In-site Sn near the a-Al2O3/a-In3GaZn2O8 interface, within a-In3GaZn2O8, 6.6 Å beyond interface 1, first shell of 6 O by TASK (remark: one site in one model; shallow levels aren't counted) => stable charge across the gap of amorphous In3GaZn2O8 1 e
C on O's site near the interface of amorphous HfO2 on amorphous In3GaZn2O8, 0.5 Å into the amorphous In3GaZn2O8 from interface 1 by r2SCAN meta-GGA (remark: one site in one model; shallow levels aren't counted; the defect moves or rebonds away from this site) => stable charge across the gap of amorphous In3GaZn2O8 6 e